DFT results

ωB97M-V//r2SCAN+rVV10 predicts that the reaction O-H* + Ru(chd)(CO)3 → O-Ru(CO)3(chd·H)* (Ru(chd)(CO)3 = tricarbonyl(1,3-cyclohexadiene)ruthenium) at a full inhibitor layer of bis(dimethylamino)dimethylsilane (bound by SiMe2(NMe2)2 + H* → SiC4H12N* + C2H7N; 2.1 per nm²), less one molecule per cell, on amorphous SiO2 with 4.1 OH per nm² (1.45 nm² cell) (remark: not checked against measurements; an unconfirmed saddle; one patch of a glass that a learned potential made; the reference layer relaxed to a lower form; the slab has a lower form) has an E_TS relative to the separated reactants of 0.84 eV, an E_a from the adsorbed state of 1.61 eV and a ΔE‡ shift of the TS level by the inhibitor (inhibited − uninhibited, best site on each) of 0.94 eV.

HSE06 on r2SCAN+rVV10 geometries predicts that Ba-substituted polar orthorhombic ZrO₂ with Ba on 3.12% of cation sites and 1.56% of the O sites vacant to compensate it (biaxially strained (0%) (001) film, single Zr₃₁BaO₆₃ SQS, coherent polarization reversal, O-crossing path through Pbcm (cation planes traversed)) (remark: not checked against measurements) has a polarization reversal barrier of 158.2 meV per formula unit.

r2SCAN-D4//ωB97X-D3(BJ) gives the gas-phase dissociative electron attachment e⁻ + Nb(O)Me3 → NbMe3 + O⁻ (remark: not checked against measurements) a thermochemical threshold at 0 K of 6.67 eV.

r²SCAN predicts that the vacancy-nitrogen pair (VO–NO) in indium gallium zinc oxide (P2/m) (no cation disorder, O site with first shell of 2 Ga + 2 Zn at mean distance 1.99 Å and O site with first shell of 2 Ga + 2 Zn at mean distance 1.99 Å, net spin moment 1 μB in charge state +2 and 0 μB in charge state +1, charge state +2 being a metastable configuration) (remark: the pair isn't bound at some charges; one charge would lose its carrier to a band) has a mass-weighted lattice relaxation ΔQ between the +2 and +1 charge states of 1.99 amu^½ Å and a largest atomic displacement between the +2 and +1 charge states of 0.13 Å.

r2SCAN on r2SCAN+rVV10 geometries predicts that N-for-O substitution at the (010)-plane 180° ferroelectric domain wall in o-phase (Pca2_1) HfO₂ (sign-flipped tetragonal distortion, zero polar-layer shift, Pbca-like at the wall, q = -1, defect at x = 0.25, y = 0.25, z = 0.25 of the nonpolar parent cell, 4-fold O site, areal density 1/(53 Å²) on the wall, wall migration with oxygen passing through the plane of cations) (remark: not checked against measurements; uncorrected for its images' field, which can attract the wall) has an energy barrier for the domain wall to step through the defect in the easier direction of 0.890 eV, an E_a for the wall step through the defect, harder direction of 0.890 eV, an overall activation energy for the domain wall to cross the defect, easier direction of 0.962 eV and an E_a for domain-wall motion past the defect (overall, hard direction) of 0.966 eV.

HSE gives an O vacancy with added H near the interface of amorphous SiO2 on amorphous InGaZnO4 (6.3 Å into the amorphous InGaZnO4 from interface 2) (remark: one site in one model; an unsure charge correction; a lower structure may be missing; the passivant doesn't stay bonded at the defect; not checked against measurements) an E_bind of H (isolated-atom reference, positive = stable against loss of the atom), E_F at the amorphous InGaZnO₄ VBM of 5.45 eV, a H binding energy with E_F at midgap of a-InGaZnO₄ (free-atom reference, positive = bound) of 4.14 eV and a dissociation energy for release of a free H atom, E_F = E_CBM of a-InGaZnO₄ of 2.82 eV.

r2SCAN ΔSCF on r2SCAN+rVV10 geometries gives an I atom (bonded to Ti of the surface; one of 2 alike) of reacted SiH2I2 (split into SiH2 (on Si and Ti) and 2 × I (on Ti)) on clean (001) face of TiSi₂ in the C54 structure (adsorbate coverage of 0.64 per nm²) (remark: not checked against measurements; the thin slab distorts; the surface is metastable, as it has a lower form; other products may be lower) an I 3d5/2 binding energy shift relative to I bonded to Si in gas-phase SiH₂I₂ (work function of the adsorbate-free surface added) of -3.93 eV, an initial-state term of ΔE_B(I 3d5/2) relative to I attached to Si in SiH₂I₂ gas, after adding the work function Φ of the adsorbate-free surface of -1.37 eV and a core-hole screening part of the I 3d5/2 CLS relative to I bonded to Si in an isolated SiH₂I₂ molecule, with the pre-adsorption surface work function added to the binding energy of -2.56 eV.

HSE predicts that a carbon interstitial (Cᵢ) in 4H-carborundum (P6₃mc) (overall spin moment 1 μB when the defect charge is -1, 0 μB when it is -2) (remark: such barriers missed their lab check, and real ones can be far lower) has a classical electron-capture energy barrier from the crossing of the configuration-coordinate curves, initial charge -1 of 0.00 eV and a Marcus activation energy for electron capture by the defect in charge state -1 of 0.00 eV.

r²SCAN predicts that an O vacancy with added H near the interface of amorphous Al2O3 on β-Ga2O3(-201) (1.1 Å into the amorphous Al2O3 from interface 1) (remark: one site in one model; a lower structure may be missing; the passivant doesn't stay bonded at the defect; a nearby site is lower; a lower state of another sort isn't counted; not checked against measurements) has a binding energy (positive if bound) relative to interstitial H 5.3 Å into the amorphous Al2O3 (Fermi level at the VBM of β-Ga2O3) of -1.27 eV and a binding energy (positive if bound) relative to interstitial H 5.3 Å into the amorphous Al2O3 (Fermi level at mid-gap of β-Ga2O3) of -1.27 eV.

B3LYP-D4/C-PCM with no outer waters predicts that the triply charged cation [Co(C₂H₈N₂)(H₂O)₄]³⁺ in water (octahedral, singlet, ligand bound by 2 amine N; ligand, in any protonation state: ethylenediamine) has a r(O–H) for the most positive H of 0.975 Å, an E_ZPE of 587.9 kJ/mol and a CN of Co of 6.

r2SCAN+rVV10 predicts that brookite TiO2 with 2 Er for Ti and 1 O vacancy in 8 formula units (lowest arrangement found, stress-free, space group P-1) (remark: not checked against measurements; the brookite cell is partly reconstructed; the brookite cell's phonons weren't tested) has an average bond length d_av of Ti of 1.915 Å, an effective number of neighbours coordinating titanium of 5.1, an average bond length d_av of Er of 2.262 Å and an effective number of neighbours coordinating erbium of 6.8.

harmonic transition-state theory on RPBE//rev-vdW-DF2 predicts that the reaction cyclo[C(C(C)(CH2))CH(O)CC(C)CHCH]* → CH2C(C)CCHCHC(C)CCHO* on Ru(0001) has a base-10 logarithm of the forward reaction rate constant in s⁻¹ at 200 °C of 9.2, a base-10 logarithm of the forward reaction rate constant in s⁻¹ at 300 °C of 10.0, a base-10 logarithm of the forward reaction rate constant in s⁻¹ at 400 °C of 10.5 and a log10 k_b(300 °C) in s⁻¹, backward reaction of 2.1.